Computed values

## hexagonal CsAu3 [P-62m, no. 189]
r2SCAN results
spectral width of the hyperbolic region: 1.89 eV
CIELAB chroma C*_ab: 2
L* colour parameter: 75
CIELAB a*: -1
b* color value (+ yellow, − blue): 2
minimum principal-axis plasma energy ħω_p,min: 2.18 eV